Simulation summary

r2SCAN+rVV10 gives an inhibitor layer of hexamethyldisilazane (bound by SiMe3(NHSiMe3) → Si2C6H18N* + ½ H2) on clean (110) surface of tungsten (in-plane cell area 1.48 nm², areal density of 0.7 molecules/nm²) a fraction of the surface covered by the molecules' van der Waals spheres of 0.34, a diameter of the widest opening of 6.7 Å and a mean height of the molecules' top atoms above the surface of 6.0 Å. r2SCAN+rVV10 gives a full inhibitor layer of bis(dimethylamino)dimethylsilane (bound by SiMe2(NMe2)2 → SiC6H17N2* + ½ H2) on bare Co(0001) (1.47 nm² cell, 0.7 molecules per nm²) (remark: another form might fill its gaps) a fraction of the surface covered by the molecules' van der Waals spheres of 0.36, a diameter of the widest opening of 6.7 Å and a mean height of the molecules' top atoms above the surface of 5.2 Å. r2SCAN+rVV10 predicts that an inhibitor layer of pentanenitrile (bound by BuCN → C5H8N* + ½ H2) on clean (0001) surface of ruthenium (in-plane cell area 1.57 nm², areal density of 0.6 molecules/nm²) has a fraction of the surface covered by the molecules' van der Waals spheres of 0.22, a diameter of the widest opening of 9.1 Å and a mean height of the molecules' top atoms above the surface of 4.0 Å. r2SCAN+rVV10 gives an inhibitor layer of (dimethylamino)trimethylsilane (bound by SiMe3(NMe2) + H* → SiC3H9* + C2H7N) on amorphous-like RuO2 layer on Ru(0001) with 3.8 surface OH per nm² (modelling Ru's native oxide) (in-plane cell area 1.57 nm², areal density of 0.6 molecules/nm²) (remark: one patch of a glass that a learned potential made) a fraction of the surface covered by the molecules' van der Waals spheres of 0.19, a diameter of the widest opening of 9.6 Å and a mean height of the molecules' top atoms above the surface of 3.3 Å. r2SCAN+rVV10 predicts that an inhibitor layer of HCOOH (bound by HCOOH + OH* → CHO2* + H2O) on a-Al2O3 with an OH site density of 7.2 sites/nm² (in-plane cell area 1.11 nm², areal density of 0.9 molecules/nm²) (remark: one patch of a glass that a learned potential made; sensitive to the site; the slab has a lower form) has a fraction of the surface covered by the molecules' van der Waals spheres of 0.13, a diameter of the widest opening of 10.0 Å and a mean height of the molecules' top atoms above the surface of 2.0 Å. r2SCAN+rVV10 gives an inhibitor layer of butanal (bound by butanal + H* → C4H9O*) on β-Si3N4(0001) with 6.0 OH and 6.0 NH per nm² (1.50 nm² cell, 0.7 molecules per nm²) (remark: the slab has a lower form; this layer may not form) a fraction of the surface covered by the molecules' van der Waals spheres of 0.21, a diameter of the widest opening of 8.7 Å and a mean height of the molecules' top atoms above the surface of 4.0 Å. r2SCAN+rVV10 gives an inhibitor layer of (dimethylamino)trimethylsilane (bound by SiMe3(NMe2) + F* → C2H6N* + SiC3H9F) on amorphous HfO2 surface with 6.7 F atoms per nm² (in-plane cell area 1.19 nm², areal density of 0.8 molecules/nm²) (remark: one patch of a glass that a learned potential made; the slab has a lower form; this layer may not form) a fraction of the surface covered by the molecules' van der Waals spheres of 0.18, a diameter of the widest opening of 9.2 Å and a mean height of the molecules' top atoms above the surface of 1.4 Å. r2SCAN+rVV10 predicts that an inhibitor layer of acetylacetone (enol) (bound by Hacac + OH* → C5H7O2* + H2O) on monoclinic ZrO2(-111), hydroxylated (4.5 bridging OH per nm²) (in-plane cell area 1.33 nm², areal density of 0.8 molecules/nm²) has a fraction of the surface covered by the molecules' van der Waals spheres of 0.24, a diameter of the widest opening of 7.9 Å and a mean height of the molecules' top atoms above the surface of 3.9 Å. r2SCAN+rVV10 gives an inhibitor layer of butanal (bound by butanal → C4H7O* + ½ H2) on bare Mo(110) (1.54 nm² cell, 0.7 molecules per nm²) a fraction of the surface covered by the molecules' van der Waals spheres of 0.18, a diameter of the widest opening of 9.4 Å and a mean height of the molecules' top atoms above the surface of 4.8 Å. r2SCAN+rVV10 gives an inhibitor layer of butylphosphonic acid (bound by BuPO3H2 → PC4H10O3* + H*) on wurtzite-type CoO(0001) surface with a bridging OH coverage of 5.7 nm⁻² (model of the native oxide of Co) (in-plane cell area 1.40 nm², areal density of 0.7 molecules/nm²) (remark: some protons have moved) a fraction of the surface covered by the molecules' van der Waals spheres of 0.28, a diameter of the widest opening of 7.6 Å and a mean height of the molecules' top atoms above the surface of 5.0 Å. r2SCAN+rVV10 predicts that an inhibitor layer of isopropanol (bound by iPrOH → C3H7O* + ½ H2) on bare (100) face of TiN (in-plane cell area 1.78 nm², areal density of 0.6 molecules/nm²) (remark: its electronic state is in doubt) has a fraction of the surface covered by the molecules' van der Waals spheres of 0.14, a diameter of the widest opening of 12.7 Å and a mean height of the molecules' top atoms above the surface of 4.2 Å. r2SCAN+rVV10 gives an inhibitor layer of hexamethyldisilazane (bound by SiMe3(NHSiMe3) → Si2C6H18N* + ½ H2) on clean (111) surface of copper (in-plane cell area 1.48 nm², areal density of 0.7 molecules/nm²) (remark: this layer may not form) a fraction of the surface covered by the molecules' van der Waals spheres of 0.35, a diameter of the widest opening of 6.6 Å and a mean height of the molecules' top atoms above the surface of 5.9 Å. r2SCAN+rVV10 gives a full inhibitor layer of bis(dimethylamino)dimethylsilane (bound by SiMe2(NMe2)2 + H* → SiC4H12N* + C2H7N) on methylated amorphous SiO2 (a model of SiOCH), with 2.8 Si-CH3 and 1.4 OH per nm² (1.45 nm² cell, 0.7 molecules per nm²) (remark: another form might fill its gaps; one patch of a glass that a learned potential made; the slab may have a lower form) a fraction of the surface covered by the molecules' van der Waals spheres of 0.26, a diameter of the widest opening of 9.1 Å and a mean height of the molecules' top atoms above the surface of 3.2 Å. r2SCAN+rVV10 gives an inhibitor layer of trimethoxy(propyl)silane (bound by Si(nPr)(OMe)3 + H* → SiC5H13O2* + CH4O) on a-Ta2O5 with an OH site density of 4.7 sites/nm² (in-plane cell area 1.27 nm², areal density of 0.8 molecules/nm²) (remark: one patch of a glass that a learned potential made; the slab has a lower form) a fraction of the surface covered by the molecules' van der Waals spheres of 0.36, a diameter of the widest opening of 7.2 Å and a mean height of the molecules' top atoms above the surface of 3.0 Å. r2SCAN+rVV10 predicts that an inhibitor layer of butanethiol (bound by BuSH → C4H9S* + H*) on bare C54-phase TiSi2(001) (in-plane cell area 1.57 nm², areal density of 0.6 molecules/nm²) (remark: the slab has a lower form) has a fraction of the surface covered by the molecules' van der Waals spheres of 0.25, a diameter of the widest opening of 8.8 Å and a mean height of the molecules' top atoms above the surface of 4.9 Å. r2SCAN+rVV10 predicts that an inhibitor layer of butanethiol (bound by BuSH + OH* → C4H9S* + H2O) on a-MoO3 surface (4.1 OH nm⁻²) representing the native oxide of molybdenum (in-plane cell area 1.46 nm², areal density of 0.7 molecules/nm²) (remark: one patch of a glass that a learned potential made; this layer may not form) has a fraction of the surface covered by the molecules' van der Waals spheres of 0.24, a diameter of the widest opening of 8.5 Å and a mean height of the molecules' top atoms above the surface of 3.6 Å.